{"formula": "Cd4HgS3Se2", "sg": "R3m", "xc": "PET-MAD-S 1.6 (machine-learned potential)", "bulk modulus [GPa]": 54}
{"formula": "Ba3Hf3As5P", "sg": "Cm", "xc": "PBEsol", "bulk modulus [GPa]": 71}
{"formula": "Pd7Au", "sg": "Fm-3m", "xc": "PBEsol", "bulk modulus [GPa]": 199}
{"formula": "Zn4HgSeTe4", "sg": "P1", "xc": "PET-OMat-S+D3(BJ) (machine-learned potential)", "bulk modulus [GPa]": 48}
{"formula": "Hf2NbAl", "sg": "Cmcm", "xc": "PET-OMAD-S (machine-learned potential)", "bulk modulus [GPa]": 116}
{"formula": "MgGa2SeSTe2", "sg": "P1", "xc": "MACE-MPA-0 (machine-learned potential)", "bulk modulus [GPa]": 32}
{"formula": "SrAgAuSiTe3Se", "sg": "P1", "xc": "r2SCAN", "bulk modulus [GPa]": 16}
{"formula": "HfMoN", "sg": "P4/nmm", "xc": "PBEsol", "bulk modulus [GPa]": 273}